According to HSE06 hybrid DFT, a neutral zinc vacancy (V_Zn) in Ru2 W1 Zn1 (space group Fm-3m) (32-atom simulation cell) has a density of states within about 0.4 eV of the Fermi level of 0.219 states/eV per atom.
According to r2SCAN meta-GGA, substitutional cadmium on the calcium site (Cd_Ca) in rock-salt CaO (space group Fm-3m) (1 out of 16) has a lattice constant a of 4.788 Å, a mean distance from the doped site to its 6 nearest neighbours of 2.410 Å and a change in volume per atom of -0.445 %.
At the HISS level, Hf1 Rh9 Sc2 (space group P4/mmm) shows a density of states within about 0.4 eV of the Fermi level of 0.549 states/eV per atom.
According to PET-MAD-S 1.6+D3(BJ) (machine-learned potential), the (11-20) surface plane of Ba1 Li2 Sb2 Sr1 (space group P-3m1) (4.8 Å thin film) has a surface energy of 0.73 J/m².
At the r2SCAN meta-GGA level, substitutional yttrium on the scandium site (Y_Sc) in Pd1 Sc1 Si1 (space group P31m) (1 out of 9) shows a lattice constant a of 6.593 Å, a lattice constant c of 3.963 Å, a mean distance from the doped site to its 15 nearest neighbours of 3.103 Å and a change in volume per atom of 1.527 %.
According to r2SCAN+rVV10, a neutral Sn vacancy in Ni2SnSb (space group P-6m2) (32-atom cell) has a density of states within about 0.4 eV of the Fermi level of 0.498 states/eV per atom.
According to rigid-ion Morse (force field), Ba1 Li4 O4 Sr1 (space group C2/m) has a shear modulus (Hill average) of 34.45 GPa, a Young's modulus (Hill average) of 89.49 GPa, a highest zone-centre vibration of the computed cell of 626.1 cm⁻¹, a Poisson's ratio (Hill average) of 0.299, a longitudinal speed of sound in a polycrystal of 5.329 km/s and a transverse speed of sound in a polycrystal of 2.854 km/s.
At the PBEsol+DMFT level, substitutional manganese on the platinum site (Mn_Pt) in N2 Pt1 (space group Pa-3) (1 out of 16) shows a largest lasting moment of a d shell in the paramagnet of 3.256 μB and a largest instantaneous moment of a d shell of 3.455 μB.
At the HSE12s level, substitutional rhenium on the iron site (Re_Fe) in L12 Fe3Pt (space group Pm-3m) (1 out of 24) shows a net spin moment of the cell of 76.76 μB and a largest spin moment on one atom of 3.524 μB.
At the HSE06 hybrid DFT level, substitutional hafnium on the niobium site (Hf_Nb) (4-fold site) in Na1 Nb3 O8 (space group Pmmn) (1 out of 12) shows a lattice constant a of 3.789 Å, a lattice constant b of 8.749 Å, a lattice constant c of 10.39 Å, a mean distance from the doped site to its 4 nearest neighbours of 1.996 Å and a change in volume per atom of 0.636 %.
At the r2SCAN+rVV10 level, substitutional niobium on the tungsten site (Nb_W) (next to 6 Te) in Mo2 S1 Te7 W2 (space group P3m1) (1 out of 6) shows a substitution energy of -1.16 eV.
According to DFT (PBEsol), a neutral gold vacancy (V_Au) in Au1 Ba1 Gd1 Se3 (space group Cmcm) (36-atom supercell, referenced to the pure elements) has a defect formation energy of 0.63 eV.
According to r2SCAN meta-GGA, the (010) surface of Ca6SeTe5 (space group C2/m) (13.2 Å film) has a surface energy of 0.66 J/m².
According to HSE06 hybrid DFT, the (100) surface of In2PSb (space group C2) (4.4 Å film) has an electron affinity of 3.38 eV.
At the HSE06 hybrid DFT level, Mo1 Nb1 W2 (space group Imm2) shows a volume of 16.1 Å³ per atom.
According to vdW-DF3-opt1, a neutral zinc vacancy (V_Zn) (12-fold site) in Ca1 Zn2 (space group P6_3/mmc) (36-atom simulation cell, Zn-rich chemical potentials) (remark: doubtful: it includes the strain energy of another functional's geometry) has a defect formation energy of 1.15 eV.
At the HISS+SOC level, the (100) surface plane of Co2 Ge2 Zr1 (space group I4/mmm) (5.7 Å thin film) shows a theoretical band gap of 0.00 eV.
At the optPBE-vdW level, Cu1 Pt2 Ti1 (space group P4/mmm) shows a density of states within about 0.4 eV of the Fermi level of 0.479 states/eV per atom.
At the r2SCAN meta-GGA level, BaMg2O3 (space group Immm) shows a lattice constant a of 3.592 Å, a lattice constant b of 4.175 Å and a lattice constant c of 10.58 Å.
At the r2SCAN+rVV10 level, a neutral interstitial nitrogen atom (N_i) in Fe8 Nb3 Y1 (space group P3m1) (36-atom supercell, referenced to the pure elements) (remark: doubtful: it includes the strain energy of another functional's geometry) shows a defect formation energy of -1.50 eV.
At the PET-OMat-S (machine-learned potential) level, substitutional nickel on the cobalt site (Ni_Co) in Al1 Co2 Hf2 In1 Ir2 (space group P-4m2) (1 out of 8) shows a substitution energy of -0.11 eV.
At the HSE12 level, a film with its surfaces parallel to the (110) planes of Au1 La3 Rh1 (roughly 12 angstroms thick, using the ordered phase's crystallographic axes) shows a work function of 2.81 eV.
At the rMS-RPBEl level, the (110) surface plane of Sc4 Y1 (space group I4/mmm) (7.0 Å thin film) (remark: doubtful: it includes the strain energy of another functional's geometry) shows a surface energy of 1.09 J/m².
At the r2SCAN meta-GGA level, a neutral tin-on-gold antisite (Sn_Au) in Ag2 Au1 Sn1 (space group P4/mmm) (32-atom simulation cell) shows a mean outward shift of the defect site's first shell of neighbours of 0.064 Å and a largest shift of a host atom of 0.108 Å.
According to r2SCAN meta-GGA, Ag1 Pd6 Zn2 (space group Fmmm) has a theoretical band gap of 0.00 eV.
At the DFT (PBEsol) level, Pt2Si (space group P-62m) (remark: doubtful) shows a density of states within about 0.4 eV of the Fermi level of 0.230 states/eV per atom.
At the r2SCAN+rVV10 level, the (110) surface of MgSO4 (space group I41/amd) (4.7 Å film) shows an ionization potential of 8.26 eV.
At the DFT (PBEsol) level, In1 Sr1 (space group C2/m) shows a volume of 35.1 Å³ per atom.
At the MACE-MPA-0 (machine-learned potential) level, Al5 Co2 Ti4 (space group P2/m) shows a shear modulus (Hill average) of 56.52 GPa, a Young's modulus (Hill average) of 146.8 GPa, a Poisson's ratio (Hill average) of 0.299, a longitudinal speed of sound in a polycrystal of 6.663 km/s, a transverse speed of sound in a polycrystal of 3.568 km/s and an elastic Debye temperature of 479.9 K.
At the HSE06 hybrid DFT level, substitutional cadmium on the zinc site (Cd_Zn) (site 1 of 6) in Ag1 In1 S5 Zn3 (space group P1) (1 out of 12) shows a lattice constant a of 6.484 Å, a lattice constant b of 6.869 Å, a lattice constant c of 10.47 Å, a mean distance from the doped site to its 4 nearest neighbours of 2.524 Å and a change in volume per atom of 1.236 %.
At the WC level, the (010) surface plane of Te (space group P2_12_12_1) (17.0 Å thin film) shows an ionization potential of 4.61 eV. Measurements on Te (P3121) find an ionisation energy of 4.9 eV (photoemission threshold).
According to r2SCAN+rVV10, a neutral cadmium-on-mercury antisite (Cd_Hg) (site 2 of 2) in Cd2 Hg3 Te5 (space group Cm) (30-atom supercell, referenced to the pure elements) has a defect formation energy of -0.72 eV.